Task: estimate the DFT (r2SCAN) result for magnesium hexafluorogermanate in P-31c.
Answer: mean electron effective mass 0.63 electron masses

Q: What does GLLB-SC give for Ga6PAs5 in C2?
A: The mean electron effective mass is 0.05 electron masses.

Q: What does hybrid DFT (HSE06) give for Na2AgTlF6 in R3 (at 7.5 GPa)?
A: The mean electron effective mass is 0.59 electron masses.

Q: What does DFT (r2SCAN) give for MoSeTe in Cm?
A: The mean electron effective mass is 0.78 electron masses.

Task: estimate the optB88-vdW result for YZn2SbO6 in R3.
Answer: mean electron effective mass 0.30 electron masses

Task: estimate the DFT (r2SCAN) result for Y2Sc2InN5 in C2/m (remark: doubtful).
Answer: mean electron effective mass 0.36 electron masses

Task: estimate the rVV10 result for C4H5N3O2 in P1 (+3% uniaxial strain along [100]) (remark: doubtful).
Answer: mean electron effective mass 2.47 electron masses

Q: What does r2SCAN+D3(BJ) give for C3Se2 in Cmce (on the lattice of C3S2) (remark: doubtful)?
A: The mean electron effective mass is 0.97 electron masses.

Task: estimate the hybrid DFT (HSE06) result for Ga2Si2O7 in C2/m.
Answer: mean electron effective mass 0.39 electron masses

Q: What does SCAN+rVV10 give for Ba4CdO5 in I4/m (in the Ba4SrO5 lattice)?
A: The mean electron effective mass is 0.40 electron masses.

Q: What does DFT (PBEsol) give for Nb4Co4SiGe3 in P-43m (in the V4Co4SiGe3 lattice)?
A: The mean electron effective mass is 0.20 electron masses.

Q: What does hybrid DFT (HSE06) give for β-germanium nitride in P6_3/m (+1% biaxial strain parallel to (11-20))?
A: The mean electron effective mass is 0.27 electron masses.